crystal & symmetry & system & functional & remark & result \\
\hline
Ba2Ag4InGe3 & P-4m2 & - & MS-B86bl & - & mean density of states in a window of roughly ±0.2 eV centred on EF 0.468 states/eV per atom \\
CrCo5 & Cmmm & - & rev-vdW-DF2+SOC & doubtful & mean density of states in a window of roughly ±0.2 eV centred on EF 1.399 states/eV per atom; largest local magnetic moment (spin contribution) 1.457 μB; magnitude of the largest atomic orbital magnetic moment 0.047 μB \\
AgZnIn2 & R-3m & -1.2% biaxial strain in the (0001) plane & DFT-r2SCAN & - & mean density of states in a window of roughly ±0.2 eV centred on EF 0.306 states/eV per atom; mean carrier speed at the Fermi energy 9.777 10⁵ m/s; E_strain 1.340 meV atom⁻¹; ⟨σ∥⟩ (tension positive) -1.033 GPa \\
As4Te3 & R-3m & on the lattice of As4Se3 & r²SCAN+D3(BJ) & - & mean density of states in a window of roughly ±0.2 eV centred on EF 0.197 states/eV per atom \\